compound	symmetry	functional	remark	enthalpy of mixing ΔH_mix from the Pbam end members Ca2SnO4 and Ca2SnS4 [meV per atom]
Ca2OS3Sn	Pmc21	MACE-MPA-0 (machine-learned potential)	doubtful: the cell and its end members may not have kept one structure	170.0